Simulation summary

OFR2 predicts that Sr2TiAlO6 [Fm-3m] has a ΔHf of -3.03 eV per atom.
r²SCAN gives ordered Hf0.5Ti0.5Ru [P4/mmm] a ΔHf of -0.82 eV per atom.
GGA-PBEsol predicts that Pt7Au [Fm-3m] has a ΔHf of 0.03 eV per atom.
r²SCAN gives HfMoGe4 [C2/m] a ΔHf of -0.18 eV per atom.